DFT results

Hg4STe3 in R3m, rhombohedral was studied in PET-OMAD-S (machine-learned potential) (remark: without LO-TO splitting), where its top zone-centre optical mode equals 240 cm⁻¹. Within DFT-PBEsol, In2Ga2NSb3 in P3m1 (remark: without LO-TO splitting) is found to have a top zone-centre optical mode of 523 cm⁻¹.